Calculated properties

Zr6TiV3Ag2 [Cmcm] by SevenNet-l3i5 (machine-learned potential) (remark: not the ground state) -> formation energy per atom 0.02 eV/atom
YPd [No. 63] by MACE-MPA-0 (machine-learned potential) -> formation energy per atom -0.91 eV/atom; vs experimental value: YPd (phase not stated): formation enthalpy -190 kJ/mol, or -0.984 eV/atom (298 K, high temperature calorimetry)